{"formula": "SrMnN2", "sg": "P21/c", "xc": "r²SCAN+U and HSE06", "total (electronic + ionic) dielectric constant": 20.1}
{"formula": "BaMn(PO4)2", "sg": "P-3", "xc": "r²SCAN+U", "root-mean-square displacement of Ba along one axis at 0 K [Å]": 0.039, "root-mean-square displacement of Mn along one axis at 0 K [Å]": 0.035, "root-mean-square displacement of P along one axis at 0 K [Å]": 0.039, "root-mean-square displacement of O along one axis at 0 K [Å]": 0.057}